Computed values

Within PBE+U, GdNi3In6 (Pmmn) is found to have a cell parameter a of 4.317 Å, a cell length b of 7.689 Å and a unit cell dimension c of 12.08 Å.